First-principles data

When orthorhombic ZnCu₃Ti in #63 is calculated with DFT-r2SCAN, the reflectance at a wavelength of 450 nm is 42 %, the reflectance at a wavelength of 550 nm is 47 %, the reflectance at a wavelength of 633 nm is 51 % and the reflectance at a wavelength of 650 nm is 51 %.

We ran r²SCAN+rVV10 on orthorhombic C₅H₅AgClN₃O₃ in #18 and found that its Ag 4d orbital occupancy per atom is 9.9, its DOS-weighted average of E − E_VBM over occupied Ag 4d states is -1.63 eV, its C 2p orbital occupancy per atom is 2.7, its DOS-weighted average of E − E_VBM over occupied C 2p states is -5.82 eV, its O 2p orbital occupancy per atom is 4.5 and its DOS-weighted average of E − E_VBM over occupied O 2p states is -4.09 eV.

We ran DFT-r2SCAN on orthorhombic MoMg₂CaN₄ in #31 and found that its electron density-of-states effective mass is 6.0 m_0, its electron effective density of states (Nc) at 300 K is 3.7e+20 per cm³, its CB1–CB2 separation is 0.00 eV, its m_h* is 3.6 m_0, its DOS effective mass m*_DOS (holes) is 5.7 m_0 and its VB effective density of states at 300 K is 3.4e+20 per cm³.

When grandidierite (MgAl₃SiO₉B) is calculated with DFT-r2SCAN, the effective electron mass in the a direction is 0.49 m_0, the m_e*[001] is 0.52 m_0 and the electron m* (∥ b) is 0.54 m_0.

When tetragonal GaCoPt₂ in #139 is calculated with DFT-r2SCAN, the volume-normalized absorption cross section of a small nanosphere in water (400–700 nm) is 13 μm²/μm³ and the volume-normalized absorption cross section of a small nanosphere in water (700–1350 nm) is 5.2 μm²/μm³.

We ran DFT-r2SCAN on filled skutterudite Os₄NdAs₁₂ and found that its Nd 5d orbital occupancy per atom is 2.1, its occupied Nd 5d band centre relative to E_F is -3.25 eV, its Os 5d orbital occupancy per atom is 7.1, its occupied Os 5d band centre relative to E_F is -2.15 eV, its As 4s orbital occupancy per atom is 1.6 and its occupied As 4s band centre relative to E_F is -10.76 eV.

When tetragonal Al₂RuMn in #123 is calculated with DFT-r2SCAN, the Mn 3d orbital occupancy per atom is 5.7, the occupied Mn 3d band centre relative to E_F is -2.89 eV, the Ru 4d orbital occupancy per atom is 7.7, the occupied Ru 4d band centre relative to E_F is -2.73 eV, the Al 3p orbital occupancy per atom is 2.2 and the occupied Al 3p band centre relative to E_F is -4.07 eV.

When lisiguangite (PtCuBiS₃) is calculated with DFT-r2SCAN, the hole effective mass along the b axis is 0.58 m_0, the effective hole mass along the crystallographic c axis is 1.4 m_0 and the hole mass along the a-axis is 3.5 m_0.

When tetragonal FeMgGe in #129 is calculated with DFT-r2SCAN, the interband part of Im ε(ω) at a photon energy of 0.5 eV is 27, the interband part of Im ε(ω) at a photon energy of 0.75 eV is 20, the interband part of Im ε(ω) at a photon energy of 1 eV is 20, the interband part of Im ε(ω) at a photon energy of 1.25 eV is 24, the interband part of Im ε(ω) at a photon energy of 1.5 eV is 20 and the interband part of Im ε(ω) at a photon energy of 2 eV is 11.

When triclinic C₉H₇ClF₃NO₄S in #2 is calculated with r²SCAN+rVV10, the formation energy from the elements is -0.6 eV per atom.

When Ba2Sn2Sb2As in C2/m is calculated with r²SCAN+rVV10, the As 4p projected DOS at the Fermi level (states/eV per As atom) is 0.41.

We ran DFT-r2SCAN on monoclinic RhMn₂Se₄ in #8 and found that its mean Mn Bader volume is 11.4 Å³, its mean Rh Bader volume is 15.5 Å³ and its mean Se Bader volume is 25.6 Å³.